DFT-r2SCAN predicts that the Ta_Y defect in 2H-CuYO2 (substituted fraction x = 1/8) (remark: doubtful) has a lattice constant c of 11.15 Å. DFT-r2SCAN gives LiBr (lithium bromide) (P42/mnm, tetragonal) (remark: doubtful: two programs disagree under PBEsol) a lattice constant c of 4.213 Å.